Calculated properties

## As1 Nb3 P2 [Imm2, #44], Pb substituting for As (Pb_As) (site 2 of 2), with 16.7% lead
r2SCAN meta-GGA results
density of states within about 0.4 eV of the Fermi level: 0.286 states/eV per atom

## Hf3 In1 N4 [Pm-3m, #221], C substituting for N (C_N) (next to 6 Hf), substituted fraction x = 1/16
r2SCAN meta-GGA results
density of states within about 0.4 eV of the Fermi level: 0.246 states/eV per atom

## Nb1 Se4 W1, Bi substituting for Nb (Bi_Nb) in a sheet, with 25% bismuth
r2SCAN meta-GGA results
density of states within about 0.4 eV of the Fermi level: 0.279 states/eV per atom

## C2 N1 Ta1 Zr2 [I4/mmm, #139], Sn substituting for Zr (Sn_Zr), substituted fraction x = 1/10
DFT (PBEsol) results
density of states within about 0.4 eV of the Fermi level: 0.285 states/eV per atom

## Nb2 O3 Se1 [P3m1, #156], at a (0001) biaxial strain of -3%, indices referred to the ordered structure's axes
PBE+D3(BJ) results
remark: doubtful
density of states within about 0.4 eV of the Fermi level: 0.774 states/eV per atom

## Hf4ZrN5 [C2/m], neutral Hf vacancy (site 1 of 2), 30-atom cell
r2SCAN meta-GGA results
density of states within about 0.4 eV of the Fermi level: 0.220 states/eV per atom

## ordered Zr0.5Ti0.5N [C2/m, #12], neutral Ti vacancy (V_Ti) (site 1 of 2), periodic cell with 24 atoms
DFT (PBE) results
density of states within about 0.4 eV of the Fermi level: 0.337 states/eV per atom

## Cr3 Ga1 [Pm-3n, #223]
SCAN results
density of states within about 0.4 eV of the Fermi level: 0.616 states/eV per atom

## C1 N3 Zr4 [P2/m, #10]
r2SCAN meta-GGA results
density of states within about 0.4 eV of the Fermi level: 0.265 states/eV per atom

## Ge2 Mo1 Si2 W1 [Cm, #8], neutral Ge on the Si site (Ge_Si) (next to 5 Ge, 2 Mo and 3 W), periodic cell with 36 atoms
DFT (PBE) results
density of states within about 0.4 eV of the Fermi level: 0.199 states/eV per atom

## ordered Rb0.5Na0.5 [Pm-3m, #221]
optB88-vdW results
density of states within about 0.4 eV of the Fermi level: 0.527 states/eV per atom
Drude plasma energy (mean over directions): 3.294 eV
resistivity times mean free path, ρλ (mean over directions): 32.09 10⁻¹⁶ Ω m²

## corundum-type Ti2O3 [R-3c]
revTPSS results
remark: doubtful
density of states within about 0.4 eV of the Fermi level: 0.432 states/eV per atom

## PtPdTe2S2 [Pm], neutral S-on-Te antisite (9-fold site), 24-atom cell
revTPSS results
density of states within about 0.4 eV of the Fermi level: 0.329 states/eV per atom

## C1 Si3 [Pmn21, #31], N substituting for C (N_C), substituted fraction x = 1/8
r2SCAN meta-GGA results
density of states within about 0.4 eV of the Fermi level: 0.119 states/eV per atom

## In5P3Bi2 [I-4m2]
DFT (PBE) results
remark: doubtful
density of states within about 0.4 eV of the Fermi level: 0.105 states/eV per atom

## Al3 Cu1 Ni2 [P4mm, #99], neutral Cu on the Al site (Cu_Al) (next to 8 Al, 1 Cu and 5 Ni), periodic cell with 24 atoms
DFT (PBEsol) results
density of states within about 0.4 eV of the Fermi level: 0.364 states/eV per atom

## Al4 C5 Hf1 Zr1 [Cm, #8]
DFT-LDA results
density of states within about 0.4 eV of the Fermi level: 0.158 states/eV per atom

## GaBNSb [P3m1]
DFT (PBE) results
density of states within about 0.4 eV of the Fermi level: 0.145 states/eV per atom

## C3 Hf2 Ti1 [P-3m1, #164], vanadium substituting for Ti, substituted fraction x = 1/4
r2SCAN meta-GGA results
density of states within about 0.4 eV of the Fermi level: 0.187 states/eV per atom

## Nb1 S4 W1 [P-3m1, #164]
GFN1-xTB (tight binding) results
density of states within about 0.4 eV of the Fermi level: 0.490 states/eV per atom

## Hf1 Se2 Te2 Zr1 [P3m1, #156], neutral Zr vacancy (V_Zr), periodic cell with 24 atoms
DFT (PBE) results
remark: doubtful: the cell, or its vacuum, may be too small for this result
density of states within about 0.4 eV of the Fermi level: 0.252 states/eV per atom

## S2 Se2 Sn1 Zr1 [P2/m, #10]
PBE+D3(BJ) results
remark: doubtful
density of states within about 0.4 eV of the Fermi level: 0.175 states/eV per atom

## B2 Li1 Rh1 [P-6m2, #187]
rSCAN results
remark: doubtful: the average over energy may be far from the value at the Fermi level itself, and can even change the other way
density of states within about 0.4 eV of the Fermi level: 0.358 states/eV per atom

## C3 Ge3 Si5 Sn1 [Pm, #6]
DFT (PBE) results
density of states within about 0.4 eV of the Fermi level: 0.097 states/eV per atom